Crystal & Space group & Theory & Shear modulus [GPa] & Young's modulus [GPa] \\
\hline
rhombohedral Al$_2$NiGeO$_6$ & R3, #146 & r2SCAN+U & 134 & 339 \\
Sm3Pt4Al4 & Immm & PBE & 34.5 & 94 \\
cubic Rh$_3$Hf & Pm$\bar{3}$m, #221 & r2SCAN & 126 & 321 \\
orthorhombic AuHgTlTe$_2$ & Pnma, #62 & r2SCAN+rVV10 & 12 & 33 \\